{"compound": "non-crystalline SiO2 with 4.1 surface OH groups per square nanometer", "system": "reaction [C4H9O3P]H* + RuCp2 → [C4H9O3P]Ru(C5H5)* + CpH (RuCp2 = bis(cyclopentadienyl)ruthenium) at a full inhibitor layer of butylphosphonic acid (bound by BuPO3H2 + OH* → PC4H10O3* + H2O; 3.4 per nm²), surface cell area 1.45 nm²", "method": "r2SCAN+rVV10", "remark": "one patch of a glass that a learned potential made; the slab has a lower form", "reacting H-C distance at the transition state [Å]": 1.54, "reacting Ru-O distance at the transition state [Å]": 2.27, "reacting O-H distance at the transition state [Å]": 1.12, "reacting Ru-C distance at the transition state (shortest of 5) [Å]": 2.41, "reacting Ru-C distance at the transition state (longest of 5) [Å]": 3.65}